an adlayer of atomic C on Si-terminated TaSi2(10-12), 1.53 nm² cell; rev-vdW-DF2 (remark: the surface itself rearranges); work function Φ at 5.9 nm⁻²: 4.85 eV; mean Bader charge per adsorbate at 5.9 per nm²: -1.95 e; work function Φ at 10.5 nm⁻²: 4.53 eV; mean Bader charge per adsorbate at 10.5 per nm²: -2.07 e
an adlayer of CHC on Cu(111), 0.9 nm² cell; r2SCAN+rVV10//rev-vdW-DF2 (remark: at best metastable in rev-vdW-DF2); ΔE_f per adsorbate at 10.0 nm^-2 vs. CH4(g) and H2(g), mean: 4.59 eV
aqueous oxidation of the Si-Si bond of SiH-Si across the dimer of a nine-atom cage cut from Si(100) and capped with H (a cluster model of silicon) by H2O2, multistep oxidation in 1 M etchant with 3 extra explicit solvent waters; ωB97M-V/C-PCM//B3LYP-D4 (remark: this method missed its lab check); reactant-complex free energy at 25 °C, referenced to the free reactants: 28.9 kJ/mol; Gibbs free energy of the intermediate (bond intact) relative to the separated reactants at 25 °C: 117.2 kJ/mol; G_rel of TS2 (Si–O formation, Si–Si and O–O scission, 25 °C, zero at isolated reactants): 127.4 kJ/mol; free energy of the product complex with respect to the isolated reactants at 25 °C: -443.8 kJ/mol
clean W(110), reaction Mo(NMe2)4 → Mo(NMe2)3* + NMe2* (Mo(NMe2)4 = tetrakis(dimethylamido)molybdenum) at a full inhibitor layer of bis(dimethylamino)dimethylsilane (bound by SiMe2(NMe2)2 → SiC4H12N* + C2H6N*; 1.3 per nm²), A = 1.48 nm², P = 10 Pa; transition-state theory on optB88-vdW//r2SCAN+rVV10 (remark: not checked against measurements; a product has no bond to the surface, and might desorb; the inhibitors move aside, over an unknown barrier; the product can fall back, so it assumes a further step that takes 1 s; with estimated vibrations); log10 of the net rate per site in s⁻¹ at 150 °C, for this reaction in the absence of competing ones: -27.3; log10 of the net rate per site in s⁻¹ at 250 °C, for this reaction in the absence of competing ones: -25.0; log10 of the net rate per site in s⁻¹ at 350 °C, for this reaction in the absence of competing ones: -23.8
Si-doped InGaZnO4 (R3m, 25% of In sites substituted, 3.1×10²¹ cm⁻³), layered Ga/Zn ordering, periodically repeated neutral impurities, r2SCAN lattice of the pure host crystal, spin-orbit coupling not included; r²SCAN (remark: not checked against measurements); scattering potential of the dopant for conduction electrons (product of cell volume and r.m.s. matrix element, wave vector change 1.12 Å⁻¹, 2.69 eV from the band edge): 13 eV Å³
polar orthorhombic Hf0.5Zr0.5O2 whose cation sites are 6.25% Al and 6.25% Sc, with 3.12% of the O sites vacant to compensate, cell and ions relaxed to zero stress, single Hf14Zr14Al2Sc2O62 SQS cell; LDA (remark: not checked against measurements; a more distorted form of the stress-free polar phase is lower; uncertain, as one strain is very soft); Hill bulk modulus, B_H: 216 GPa; shear modulus (Voigt–Reuss–Hill average): 93 GPa
ZnMe2 adsorbed on bare Mo(110), coverage 0.89 per nm², intact; r2SCAN+rVV10 (remark: at best metastable, as a reacted form is lower in r2SCAN+rVV10); substrate deformation energy E_def,sub: 0.17 eV; molecular deformation energy on adsorption: 0.51 eV; interaction energy of the deformed adsorbate and surface: -2.33 eV; dispersion component of the adsorption energy from the nonlocal correlation functional: -0.44 eV
bare anatase TiO2(101), surface O atom (bonded to 2 Ti, and to Mo of the adsorbate; 0.1 Å above the adsorbate-free surface's top heavy atom) beside the adsorbed product of the step MoO2Cl* → MoO2* + Cl* (earlier: MoO2Cl2 dissociates at its bond to Cl), coverage 0.86 per nm²; PBEsol ΔSCF on r2SCAN+rVV10 geometries (remark: its lab check passed, but had no case like this; the product may have lower forms); O 1s XPS binding energy referred to the vacuum level of the surface before adsorption and calibrated to a single measured peak: 536.37 eV; ΔBE(O 1s) vs. the substrate peak: 0.70 eV
a-In–Ga–Zn–O with cation ratio In:Ga:Zn = 1:4:1, O atom (bonded to 1 In and 2 Ga at 1.80 to 2.14 Å), quenched structure 1, no defects; r2SCAN with semicore states (remark: such values missed their lab check; a learned potential made the glass); nuclear quadrupole coupling constant C_Q of ¹⁷O: 5.48 MHz
CuAu-ordered Ga0.5Al0.5As in P-4m2, Sb_Al defect, chemically ordered alloy, elemental reservoirs (Δμ_i = 0 for all species); HSE (remark: not checked against measurements); defect formation energy E^f for a mid-gap Fermi level: 2.88 eV; preferred defect charge q with the electron chemical potential at mid-gap: 2 e; charge-state +2 formation energy (E_F at the VB maximum): 1.03 eV; charge-state +1 formation energy (E_F at the VB maximum): 1.97 eV; charge-state 0 formation energy (E_F at the VB maximum): 3.29 eV
4H-SiC in P63mc, Zr on C's site, on the 2a site with 4 Si neighbours at a mean 1.89 Å; HSE (remark: a charge may not be stable); max. stable charge state q: 4 e
reaction Ru(chd)(CO)3* → Ru(CO)3* + chd* on Ru(10-15), chd: 1,3-cyclohexadiene; RPBE//rev-vdW-DF2 (remark: this method puts whole depositions too far uphill); ΔE_rxn (species adsorbed separately): -1.91 eV
a Si dangling bond (backed by three O) with Al in place of the Si near the interface of SiO2 on Si(001), 3.1 Å into the amorphous SiO2 from interface 1; HSE (remark: one site in one model; shallow levels aren't counted); stable charge state throughout the Si band gap: 0.00 e
second intermediate in the aqueous cleavage of the Si-O bond of SiF3-OB(OH)3⁻ (a cluster model of borosilicate glass) by HF2⁻, 3 further explicit waters, etchant at 1 mol/L, associative path; at this point: adduct; B3LYP-D4/C-PCM (remark: continuum solvation is poor at so high a charge); r(Si–O_leaving): 1.840 angstrom
unsupported 6-cation-layer HfO2 (100) slab cleaved from the monoclinic P21/c phase, 2 NH3(ads) per side per cell, cell area 27 Å²; r2SCAN on r2SCAN+rVV10 geometries (remark: not checked against measurements); surface formation energy (mean of both faces, relative to the crystal and free NH3 at 0 K): 0.5 J/m^2; E_rel w.r.t. monoclinic P21/c bulk and NH3(g) at 0 K: 147.1 meV per cation; adsorption energy per NH3 relative to the bare film (negative if favorable): -1.227 eV
tetragonal (P42/nmc) HfO2 with Sn on 3.12% of the cation sites, stress-free, one quasi-random Hf31SnO64 cell; GGA-PBEsol (remark: not checked against measurements); smallest pseudocubic lattice constant: 5.047 angstrom; middle pseudocubic lattice parameter: 5.047 angstrom; largest of the three pseudocubic cell lengths: 5.174 angstrom
monoclinic ZnGaInO4 in P2/m, Ga_i defect, cation-ordered structure, total magnetic moment 1 μB for q = +2 and 0 μB for q = +1, metastable configuration at q = +2; r²SCAN (remark: one charge is never the lowest (negative U); the same atoms are lower as another defect; from an extrapolated curve; such barriers missed their lab check, and real ones can be far lower); classical electron capture barrier at charge +2 from the configuration coordinate diagram: 0.05 eV; Marcus barrier for conduction-band electron capture by the +2 charge state: 0.06 eV; non-radiative hole-capture barrier by Marcus theory, starting from charge state +1: 0.38 eV
zb-AlN:Lu with Lu on 33.3% of cation sites, cell and ions relaxed to zero stress, single Al32Lu16N48 SQS cell; r2SCAN+rVV10; effective coordination number around Al: 4.0; mean bond length of aluminum atoms: 1.919 angstrom; effective coordination number around Lu: 4.0; mean bond length of lutetium atoms: 2.162 angstrom; effective coordination number around N: 3.6; mean bond length of nitrogen atoms: 1.965 angstrom
anti-rutile Ti2N; r²SCAN (remark: not checked against measurements); Fermi surface area (both spin channels included): 23.7 Å⁻²; mean Fermi velocity v_F: 4.10 ×10⁵ m/s; DOS at E_F: 0.453 states/(eV atom)
α-Si3N4, Na_i defect; r²SCAN (remark: this charge state isn't settled); distance between Na and its nearest neighbor N in the -1 charge state: 2.36 angstrom
free pair of neutral indium and lanthanum atoms, lowest-energy state found, zero impact parameter, as a function of c.m. collision energy; scalar-relativistic PBE0 (remark: not checked against measurements); closest-approach distance at 1000 eV: 0.735 angstrom; closest-approach distance at 3000 eV: 0.531 angstrom
cubic HfB12 in Fm-3m, cell and coordinates from the r²SCAN meta-GGA; r²SCAN; mean Fermi velocity v_F: 12.1 ×10⁵ m/s
free pair of neutral selenium and bismuth atoms, spin treatment: unrestricted, state: lowest found; scalar-relativistic r2SCAN; ⟨S^2⟩ at 0.35 Å separation: 0.75; ⟨S^2⟩ at 0.4 Å separation: 3.76; ⟨S^2⟩ at 0.45 Å separation: 3.77; ⟨S^2⟩ at 0.5 Å separation: 3.85; ⟨S^2⟩ at 0.6 Å separation: 3.81; ⟨S^2⟩ at 0.7 Å separation: 3.76
reactant complex of the gas-phase ligand exchange Ni(CH2CHCH2)Cp + Zn(C2H5)2 → Ni(C2H5)Cp + Zn(CH2CHCH2)(C2H5), calculated as a singlet; ωB97X-D3(BJ); ΔS(298 K, 1 bar) relative to separated reactants: -185.8 J/(mol K); Hirshfeld charge of the first reactant fragment: 0.11 e
polar orthorhombic ZrO2 whose cation sites are 3.12% Al and 3.12% Y, with 1.56% of the O sites vacant to compensate, cell and ions relaxed to zero stress, single Zr30AlYO63 SQS cell; HSE (remark: not checked against measurements); lattice parameter a: 5.278 angstrom; unit-cell dimension along the b axis: 5.065 angstrom; c-axis lattice parameter: 5.099 angstrom
aqueous-phase reaction in which H2O2 oxidizes the Si-H bond of a Si(GeH3)2(SiH3)-H cluster used to model SiGe, alternative to the lowest reaction path found, via single-step oxidation, 3 extra explicit waters, c(etchant) = 1 mol/L; ωB97M-V/C-PCM//B3LYP-D4 (remark: this method missed its lab check; probably too high, as this functional overestimates saddles with a long O-O bond); Δ‡G at 25 °C (greatest increase from the reactants or any preceding local minimum): 186.7 kJ/mol
polar orthorhombic (Pca21) HfO2 with Ba on 3.12% of the cation sites and compensating vacancies on 1.56% of the O sites, (111) film at -1% biaxial strain, one quasi-random Hf31BaO63 cell, single domain, axis 1 the long one and 3 along the polarization as counted from fluorite; r2SCAN+rVV10 (remark: not checked against measurements); piezoelectric modulus d33,f of a laterally clamped film along the surface normal: -2.68 pm/V
an isolated pair of neutral H and Xe atoms, lowest electronic state found, relative to the separate atoms; scalar-relativistic LDA (remark: not checked against measurements); two-body interaction energy at 0.25 Å separation: 719.7 eV; two-body interaction energy at 0.3 Å separation: 485.7 eV; two-body interaction energy at 0.35 Å separation: 338.7 eV; two-body interaction energy at 0.4 Å separation: 244.2 eV; two-body interaction energy at 0.45 Å separation: 181.6 eV; two-body interaction energy at 0.5 Å separation: 138.7 eV
ferroelectric LiNbO3 in R3c, interstitial Si; DD-RSH-CAM (remark: this charge state isn't settled); distance between Si and its nearest neighbor O in the +2 charge state: 1.64 angstrom; distance between Si and its nearest neighbor O in the 0 charge state: 1.62 angstrom
one Cu atom on free-standing monolayer GaS with one S vacancy in the upper face, at its deepest site; r2SCAN+rVV10; z − z_mid, with z_mid the mid-plane of the sheet: 0.21 angstrom; Bader charge on the Cu atom: -0.19 e; Hirshfeld moment on Cu: 0.11 Bohr magnetons; net magnetic moment (spin): 1 Bohr magnetons; distance of closest approach between Cu and Ga atoms: 2.29 angstrom; distance of closest approach between Cu and S atoms: 2.46 angstrom
exit-channel complex of the gas-phase HCl + Si(OCH3)(OSiH3)3 → CH3OH + SiCl(OSiH3)3 reaction, singlet; second reactant: a molecular model of a methoxy group; surface modeled: silica; r2SCAN-D4//ωB97X-D3(BJ) (remark: not checked against measurements); H_rel (298 K, separated reactants as zero): -8.7 kJ/mol
Ta at the coincidence interface of Cu(111) with Si-terminated 3C-SiC(111), substituting on the most compressed Cu site, one solute atom per 0.72 nm², matched at 13:9 surface cells, rotated by 13.9°, SiC strained by -1.4% and -1.4%; r²SCAN (remark: not checked against measurements; an idealized interface, with no sites tried inside the SiC); segregation energy ΔE_seg from a bulk Cu substitutional site (negative if bound): -0.18 eV